DFT results

crystal  symmetry  method  ρ_calc [g cm⁻³]  decomposition energy ΔE_d (compound minus competing phases) [meV/atom]
Mg3V2O5  C2/m  r2SCAN+U  4.40  3